1. Ge1 Hf1 Ni1 Si1 (#31), (010) plane strained biaxially by +2.4%: r2SCAN calculated band gap Eg 0.0 eV